{"formula": "a free-standing (111) film of 5 cation layers cut from polar orthorhombic (Pca21) HfO2", "case": "polar axis c, with 1 NH3 taken up on each face per 45 Å² cell", "xc": "one-shot HSE06 on r2SCAN+rVV10 orbitals and geometries", "remark": "not checked against measurements; sensitive to the arrangement of H; the k-mesh can miss a band edge", "EA (bulk band edge, positive polar face) [eV]": -0.39, "bulk-based EA of the negatively polarized surface [eV]": 1.58}
{"formula": "Pca2_1 ZrO2 (100) slab in vacuum (4 cation layers)", "case": "top and bottom surfaces each losing 2 O per 26 Å² cell and gaining 2 F per O lost, polar direction c", "xc": "HSE06 on r2SCAN+rVV10 geometries", "remark": "not checked against measurements; the k-mesh can miss a band edge", "EA (bulk band edge, mean of both faces) [eV]": 4.76}
{"formula": "Pca2_1 Hf0.5Zr0.5O2 (100) slab in vacuum (6 cation layers)", "case": "polar c axis, layer-by-layer Hf/Zr ordering, 4 adsorbed H2O per face per 26 Å² surface unit cell", "xc": "one-shot HSE06 on r2SCAN+rVV10 orbitals and geometries", "remark": "not checked against measurements; some molecules are loosely bound and turn easily; sensitive to the arrangement of H; the k-mesh can miss a band edge", "EA (bulk band edge, positive polar face) [eV]": 0.58, "bulk-based EA of the negatively polarized surface [eV]": 0.84}
{"formula": "theta-Al2O3 (001) slab model (space group C2/m, 6 cation layers, no substrate)", "case": "indexed on a 11.8 × 2.9 × 5.6 Å cell, 2×1 cell, with 1 × (O replaced by 2 Cl) on each face per 34 Å² cell", "xc": "one-shot HSE06 on r2SCAN+rVV10 orbitals and geometries", "remark": "not checked against measurements; the k-mesh can miss a band edge", "EA (bulk band edge, mean of both faces) [eV]": 2.85}
{"formula": "freestanding (100)-oriented rutile TiO2 (P42/mnm) film 6 cation layers thick", "case": "2×2 supercell, 1 NH3 adsorbed on each surface per 54 Å² cell", "xc": "one-shot HSE06 on r2SCAN+rVV10 orbitals and geometries", "remark": "not checked against measurements; sensitive to the arrangement of H; one-shot gaps come out too wide in this compound; the k-mesh can miss a band edge", "EA (bulk band edge, mean of both faces) [eV]": 3.34}